DFT results

When trigonal MgHg$_2$N$_2$ (P$\bar{3}$m1, #164) is calculated with DFT-PBE, the volume per atom is 14.7 Å^3/atom.